DFT results

1. TiAl growth by thermal ALD from TiBr4 followed by Al(CH3)3 and finally H2 on a γ-TiAl(110) substrate with Al termination, doses: 10 Pa for 2 s then 100 Pa for 10 s then 100 Pa for 10 s, with 5 s purges: a mean-field microkinetic model on r2SCAN+rVV10//rev-vdW-DF2 (worse than guessing on published processes) (remark: this model missed its lab check; saturation is unsure, as dense layers rebuild the surface; the slab's lower magnetic state isn't used; no growth of TiAl, with solid TiC favoured; that may be false, as this functional puts deposition too far uphill; not yet steady; the outcome rests on a by-product's vapour pressure, which is very unsure) net growth per cycle (GPC) of Al at 200 °C 0.031 atoms/nm², net growth per cycle (GPC) of Ti at 200 °C 0.00 atoms/nm²